r2SCAN with HSE06 band edges predicts that F substituting for O in V2ZrCaO8 (I-4m2) (8i Wyckoff site with reduced coordinates (0.32, 0, 0.06)) (remark: further charges may be stable) has a no-phonon line energy for hole trapping by the defect in charge state 0 of 3.02 eV, a relaxation energy E_rel (hole capture, initial charge 0) of 0.99 eV, a mean phonon energy ħω for hole capture at q = 0 of 74 meV, a Huang–Rhys factor (lower bound) for hole capture in the 0 charge state of 13.2, a classical barrier ΔEb for non-radiative hole capture in the 0 charge state of 1.05 eV and an emission maximum assuming radiative hole capture by a center of charge 0 of 2.04 eV. r2SCAN+rVV10 predicts that a statistically disordered mixed crystal of Ca2.25Sr0.75SiO (Pnma) has a cell volume per atom of 21.7 Å³/atom. r2SCAN with HSE06 band edges gives Cu on the Tb site in SnCuTb3S7 (P63) (remark: further charges may be stable) a number of unpaired non-4f electrons (q = 0) of 0.00, a number of unpaired non-4f electrons (q = -1) of 1, a number of unpaired non-4f electrons (q = -2) of 0.00 and a number of unpaired non-4f electrons (q = -4) of 0.00. r²SCAN gives the (100) surface of Sr7GeN6 (Pbcn) (ending in Sr over Sr and N) a displacement of surface strontium atoms away from the middle of the slab of -0.10 Å.